Calculations on a neutral missing Tb atom (v_{Tb}) in RbTbS2 (R-3m) (28-atom supercell) with r2SCAN yield a net spin magnetization integrated over the cell of 38.99 Bohr magnetons and a maximum local spin moment of 6.014 Bohr magnetons.
With HSE06, we obtain for Zn2ZrF8 (100) (C2/m) (9.4 Å slab) a calculated lowest direct bandgap of 7.260 eV.
With LDA, we obtain for a sheet of Bi4Sb2S2Te7 (P1) (1 layer) (remark: doubtful: it includes the strain energy of another functional's geometry) a formation energy per atom of -0.15 eV atom⁻¹.
Calculations on neutral antisite Y on the Hf sublattice (Y_{Hf}) in YHfSb (P4/nmm) (24-atom supercell) with r2SCAN yield an average outward displacement of the defect's nearest neighbors of 0.066 angstrom and a maximum atomic displacement in the host lattice of 0.091 angstrom.
With vdW-DF3-opt1, we obtain for Ca6GaAl (I4/mmm) a calculated VBM–CBM gap of 0.00 eV.
Calculations on RhPd4Zn5 (101) (P4/mmm) (11.9 Å slab) with r2SCAN yield a WF of 4.26 eV.
With PBEsol+DMFT, we obtain for MgCu2O4 (Imma) a largest long-lived d-shell local moment in the paramagnetic state of 0.520 Bohr magnetons and a largest instantaneous d-shell magnetic moment of 1.004 Bohr magnetons.
Calculations on Y3PdZn3Si2 (10-10) (P-62m) (11.7 Å slab) with r2SCAN+SOC yield a mean density of states in a window of roughly ±0.2 eV centred on E_F of 0.461 states/eV per atom.
Calculations on Mg2Pt6B (Fm-3m) with HSE06 yield a mean density of states in a window of roughly ±0.4 eV centred on E_F of 0.374 states/eV per atom.
Calculations on a Hg-for-Zn substitution (Hg_{Zn}) in Sr2PtZn (Amm2) (1-in-6 replacement) with OFR2 yield a mean density of states in a window of roughly ±0.4 eV centred on E_F of 0.557 states/eV per atom.
With PBEsol, we obtain for an In-for-Au substitution (In_{Au}) in BaAu3Ga2 (P6/mmm) (1-in-18 replacement) a substitutional energy of 0.34 eV.
Calculations on a Mo-for-Ti substitution (Mo_{Ti}) (site 2 of 3) in Ti3WAl2C2 (P3m1) (1-in-12 replacement) with BEEF-vdW (remark: doubtful: it includes the strain energy of another functional's geometry) yield a substitutional energy of 0.78 eV.
With HSE06, we obtain for a Pd-for-Cu substitution (Pd_{Cu}) in 3R-LaCuO2 (1-in-8 replacement) (remark: doubtful: it includes the strain energy of another functional's geometry) a substitutional energy of 1.39 eV.
Calculations on a Ga-for-B substitution (Ga_{B}) in c-BN (1-in-27 replacement) with PBEsol yield a substitutional energy of 4.82 eV.
Calculations on a Se-for-O substitution (Se_{O}) in NaCl-type SrO (1-in-16 replacement) with r2SCAN yield a unit cell dimension a of 5.254 angstrom, an average distance from the dopant site to its 6 nearest neighbors of 2.830 angstrom and an atomic volume change ΔΩ/Ω_0 of 5.018 %.
With r2SCAN+SOC, we obtain for Ag substituting for Ir (site 2 of 3) in WIr2Rh (Amm2) (1 in 16) a mean density of states in a window of roughly ±0.4 eV centred on E_F of 0.602 states/eV per atom.